Computed values

Calculations on stannite Cu2GeMnSe4 with r²SCAN yield a rigidity modulus of 24.4 GPa, a tensile modulus of 65.0 GPa, a negative ratio of transverse to axial strain of 0.33, a density ρ of 5.31 g/cm3, an incompressibility K of 64.6 GPa and a universal elastic anisotropy (AU) of 0.88. Measurements on Cu2GeMnSe4 (orthorhombic, Pmn21) find a density of 5.26 g/cm³ (calculated from lattice parameters).

With r²SCAN+rVV10, we obtain for BaMg2MnSe4 (space group Cmcm) a rigidity modulus of 21.1 GPa, a tensile modulus of 55.9 GPa, a negative ratio of transverse to axial strain of 0.32, a density ρ of 4.74 g/cm3, an incompressibility K of 51.9 GPa and a universal elastic anisotropy (AU) of 2.2.

Calculations on F8Ge2Mo (space group P-1) with HSE yield a computed band gap of 2.25 eV.

Calculations on Li7Sn3 intermetallic (space group P21/m) with r²SCAN yield a ρλ along the worst axis of 45.4 ×10⁻¹⁶ Ω m².

Calculations on AcH(CN2) (space group Cmcm) with r²SCAN yield a magnitude of the N quadrupole coupling constant of 0.604 MHz, a highest-frequency N NQR line of 0.548 MHz, a Vzz at the H nucleus of -0.177 ×10²¹ V/m², a ηQ(H) of 0.84, a magnitude of the H quadrupole coupling constant of 0.012 MHz and a highest-frequency H NQR line of 0.012 MHz.

With r²SCAN, we obtain for zirconium manganese phosphide (Zr2Mn4P3) (space group P-62m) an average QTAIM atomic volume of Zr of 13.3 Å³, an average QTAIM atomic volume of Mn of 11.5 Å³ and an average QTAIM atomic volume of P of 17.6 Å³.

With r²SCAN, we obtain for Am2O5S2Ti2 (space group I4/mmm) a 2p orbital population per O atom (occupied states) of 4.8, an O 2p-band center vs. EF (occupied states) of -4.81 eV, a 3p orbital population per S atom (occupied states) of 4.5 and a S 3p-band center vs. EF (occupied states) of -2.62 eV.

Calculations on C2H8Cl3CuN (space group P-1) with r²SCAN+rVV10 yield a C45 of -1.0 GPa, a C46 of 0.5 GPa and a C56 of -3.7 GPa.

Calculations on MgV4O8F4 (space group P1) with r²SCAN+U yield an a-axis electron effective mass of 1.1 mₑ.

Calculations on NbFeCoZn intermetallic (space group F-43m) with r²SCAN yield a mean atomic volume of 13.2 Å3/atom.

Calculations on zirconium chromium zinc carbide (Zr2Cr4Zn3C3) (space group C2/c) with r²SCAN yield an E_form of -0.34 eV atom⁻¹.

With r²SCAN, we obtain for YCuZn intermetallic (space group P-6m2) a compression modulus of 80 GPa.

With r²SCAN, we obtain for CaYPt intermetallic (space group Pnma) an unscreened intraband plasma energy of 2.06 eV, a smallest principal value of unscreened ħω_p of 1.87 eV, a lowest plasmon frequency of 2.87 eV, a width of the transparency window above the plasmon of 0.00 eV, a plasmonic quality factor −ε1/ε2 at 633 nm of 0.44 and a solar absorptance of an opaque sample of 47 %.

Calculations on chromium molybdenum fluoride (CrMoF5) (space group P21/c) with r²SCAN+U yield a C44 of 23.9 GPa, a C55 of 12.0 GPa, a C66 of 57.7 GPa, a C15 of 11.6 GPa, a C25 of 6.6 GPa and a C35 of 4.5 GPa.

With r²SCAN, we obtain for Mg2AgAl intermetallic (space group Pmmm) an avg. Bader charge (Mg) of 1.53 e, an avg. Bader charge (Ag) of -1.71 e and an avg. Bader charge (Al) of -1.35 e.

Calculations on PrAgSn intermetallic (space group P63mc) with r²SCAN yield a ħω_p of 1.58 eV, a √⟨v_F²⟩ of 4.29 ×10⁵ m/s, a ρ0 × λ of 103 ×10⁻¹⁶ Ω m², a lowest plasma frequency ωp of 1.07 eV, an ωp,max of 1.78 eV and a resistivity–mean free path product along the best axis of 85.8 ×10⁻¹⁶ Ω m².

With r²SCAN, we obtain for K3InC12O12F18 (space group P-3) an electron density-of-states effective mass of 18 mₑ, a CB effective density of states at 300 K of 1.9e+21 cm^-3, an energy of the next conduction band above the lowest one of 0.00 eV, an effective mass of holes of 38 mₑ, a valence-band density-of-states effective mass of 22 mₑ and a Nv at 300 K of 2.7e+21 cm^-3.

Calculations on SmPO4 (space group P21/c) with r²SCAN yield a distance between the nearest phosphorus and oxygen atoms of 1.53 Å and a distance between the nearest samarium and oxygen atoms of 2.40 Å.

With r²SCAN, we obtain for Zr3Ti4 intermetallic (space group P63/m) a reflectivity at 450 nm of 58 %, a reflectivity at 550 nm of 60 %, a reflectivity at 633 nm of 61 % and a reflectivity at 650 nm of 61 %.

With r²SCAN+rVV10, we obtain for CNb2Sb2 (space group R-3m) a DOS at EF with SOC of 0.45 per eV per atom.

With r²SCAN, we obtain for CaNi2Sn intermetallic (space group R-3m) a reflectivity at 450 nm of 46 %, a reflectivity at 550 nm of 43 %, a reflectivity at 633 nm of 40 % and a reflectivity at 650 nm of 42 %.

With r²SCAN, we obtain for calcium rhodium arsenide (CaRhAs) (space group P-62m) a Vzz at the Ca nucleus of -0.88 ×10²¹ V/m², a ηQ(Ca) of 0.66, a magnitude of the Ca quadrupole coupling constant of 0.871 MHz, a highest-frequency Ca NQR line of 0.178 MHz, a Vzz at the Rh nucleus of -2.65 ×10²¹ V/m² and a ηQ(Rh) of 0.31.

Calculations on H4LiNO4S (space group Pna21) with r²SCAN yield an energy separation between the two highest valence bands of 0.00 eV.

Calculations on rubidium gadolinium iridium oxide (Rb2GdIrO6) (space group Fm-3m) with r²SCAN yield a magnetic moment of 0.00 μB/atom.